Calculated properties

| compound | space group | case | measured | method | remark | result |
|---|---|---|---|---|---|---|
| YGaPb | P-62m | (10-10)-oriented surface, 13.3 Å slab | - | DFT-PBEsol | - | workfunction 3.5 eV |
| Sb2S3 | Pnma | freestanding sheet, layer count 2 | bulk Sb2S3 (Pnma): band gap = 1.78 eV (direct) | PBE+D3(BJ) | - | calculated band gap 1.2 eV |
| WMoSe3Te | Pmc2_1 | freestanding sheet, 1 ML | - | PBE+D3(BJ) | - | calculated band gap 1.4 eV |
| Cd4Se3S | P-43m | - | - | PET-MAD-S 1.6 (machine-learned potential) | - | Debye characteristic temperature from elastic data 186.6 K |
| LaYGeI2 | R3m | - | - | PBE+D3(BJ) | - | enthalpy of formation -1.4 eV atom⁻¹ |
| CuPt-ordered InGaAs2 | R3m | (11-20)-oriented surface, 10.6 Å slab | - | PBEsol+D3 | doubtful: it includes the strain energy of another functional's geometry | surface energy 0.7 J/m2 |
| In2AsP | P3m1 | (11-20)-oriented surface, 6.3 Å slab | - | DFT (LDA) | - | conduction band minimum below the vacuum level 4.5 eV |
| SrH4O3 | Pmc2_1 | Y incorporated on the Sr sublattice (Y_Sr), substitution level 1/4 | - | PBE+D3(BJ) | - | ΔE_sub 1.2 eV |